DFT results

[DFT (r2SCAN)] Ba4Sr2Ca3 (C2/m), (010) surface, 9.3 Å film: work function Φ = 2.44 eV
[WC] Hf3AlC (Cmcm): electronic DOS in a window of about ±0.4 eV centered on the Fermi energy = 0.576 states/eV per atom
[hybrid DFT (HSE06)] NbCo6Al5 (Cmmm), (010) surface, 6.1 Å film (remark: doubtful: it includes the strain energy of another functional's geometry): E_surf = 1.84 J/m^2
[r2SCAN-L] Pt3Se4Te2 (R3), S substituting for Te (site 2 of 2), 1 in 8: electronic DOS in a window of about ±0.4 eV centered on the Fermi energy = 0.293 states/eV per atom